First-principles data

[our DFT code (PBEsol)] TiN: the TiN(001) surface with 1 Al and 2 H added, structure 5fe7a7: energy relative to the starting structure = -6.77 eV
[r2SCAN+rVV10] LaNiSi (space group I41md), (110) surface, no spin: E_vac − EF = 3.43 eV
[r2SCAN+rVV10] orthorhombic BaAuAs (space group Cmcm): E_f = -0.99 eV atom⁻¹
[B3LYP-D3(BJ)] SnMe3(OCH2CF3), 250 °C: oxide-surface reaction energy = -0.27 eV
[DFT (r2SCAN)] orthorhombic PdAl12 (space group Cmmm), (061) facet: surface energy σ = 1.00 J m-2
[DFT (r2SCAN)] Si: the Si(001) surface with 1 Ge and 3 H added, structure 0dba20: energy relative to the starting structure = -0.32 eV
[our DFT code (PBE) with saddles] Cu–0.12% Nb with a grain size of 200 nm and Σ5(100) twist grain boundaries: solute retained in the grain interiors = 0.085 at%, E_segr = -0.620 eV, common logarithm of the failure time tf in hours = 3.96
[PBE bands corrected to HSE06 with PBE electron-phonon scattering, in energy-diffusion and device equations] 32-µm-thick diamond-cubic carbon drift layer doped at 2×10¹⁵ cm⁻³: VBD = 4630 V
[r2SCAN+rVV10] orthorhombic ErLuCl6 (space group Amm2): cell volume per atom = 23.0 Å3/atom
[hybrid DFT (HSE06)] orthorhombic sodium iodate (space group Pnma): calculated electronic band gap = 5.07 eV
[PBE saddles and defect formation energies, linear in coverage] Ag with 0.15% Sn, 25 nm grains and Σ5(310) boundaries: Ea(Ag) at the annealed GB coverage = 0.360 eV
[DFT-PBE] hexagonal BaTh2Au3Si3 (space group P-6m2): cell volume per atom = 24.0 Å3/atom
[r2SCAN+rVV10] orthorhombic RaAuAs (space group Cmcm), (110) facet: surface energy σ = 0.58 J m-2
[DFT (r2SCAN)] tetragonal ErMn2Ge2 (space group I4/mmm) (remark: 4f levels left out): calculated electronic band gap = 0.00 eV
[DFT (r2SCAN)] hexagonal LiPt3B (space group P-62m), (10-10) facet: surface energy σ = 1.49 J m-2
[DFT (r2SCAN)] SbAsO4 (space group P21/m): total magnetic moment per atom = 0.00 μ_B/atom
[DFT (r2SCAN)] Li2SrNb2O7 (space group Cmc21): total magnetic moment per atom = 0.00 μ_B/atom
[VASP (PBEsol)] 10^20.6 cm⁻³ Nb-doped WS2 from growth at 1100 °C and anion share 0.85: log₁₀ of the valence-band hole concentration in cm⁻³ = 20.60, log₁₀ of the solubility C_sol in cm⁻³ = 20.95, supersaturation (μ − μ_sat) = -0.280 eV
[r2SCAN+rVV10] monoclinic CsPdTe (space group C2/m), (100) facet: E_vac − E_VBM = 2.44 eV
[DFT (r2SCAN)] orthorhombic CsZnVO4 (space group Pna21): D_calc = 4.05 g/cm³, decomposition energy ΔEd (compound minus competing phases) = -30 meV/atom, energy of cohesion = 4.92 eV atom⁻¹
[DD-r2SCANH with spin-orbit coupling] orthorhombic CaAl2ThO6 (space group Pmc21): calculated electronic band gap = 7.59 eV
[r2SCAN+rVV10] Li2PbZnO4 (space group I-4): E_f = -1.59 eV atom⁻¹
[DFT-PBE] trigonal CsAu5Sn4 (space group P-3m1): D_calc = 9.62 g/cm³, decomposition energy ΔEd (compound minus competing phases) = 63 meV/atom, energy of cohesion = 3.04 eV atom⁻¹, electronic DOS g(EF) = 0.33 per eV per atom
[VASP (PBEsol with hybrid band edges)] Na-doped (10^17.1 cm⁻³) ZnTe alloyed with 5% MgTe and grown at 700 °C with an anion share of 1: log₁₀ of the valence-band hole concentration in cm⁻³ = 16.93, log10(compensating charge concentration [cm^-3]) = 16.42